| crystal | symmetry | system | functional | result |
|---|---|---|---|---|
| In₂NP | P3m1, #156 | (112̄0) surface, 7.6 Å thin film | PBEsol | mean NN distance 2.201 Å; film thickness measured between the outermost atomic centers 6.899 Å; smallest interatomic separation 2.057 Å |
| InTe | P-6m2 | sheet, 1 layer | SCAN | harmonic average of the effective mass of holes over crystal directions 3.328 m_0 |
| FeCoSi₄ (iron cobalt silicide) | C2/m, #12 | - | PBEsol | a 12.49 Å; lattice parameter b 3.759 Å; c 6.541 Å; mass density 4.987 g/cc; mean NN distance 2.301 Å; angle between the a and c axes of the conventional cell 100.1 deg |
| MgCd4Se3Te2 | R3m | - | MACE-MPA-0+D3(BJ) (machine-learned potential) | bulk modulus K 42 GPa |